rhombohedral S7 Se1 Sn3 Zr1 (space group R3m) by PBEsol → volume 23.6 Å³ per atom
Cs4Sn3PbSb4 (space group P3m1) by r2SCAN → volume 42.1 Å³ per atom
tetragonal Na2 O4 Rb1 Sb1 (space group I-42m) by MACE-MPA-0+D3(BJ) (machine-learned potential) → volume 17.1 Å³ per atom
trigonal Ga1 In1 N2 (space group P3m1), P = 3 GPa by WC → volume 13.2 Å³ per atom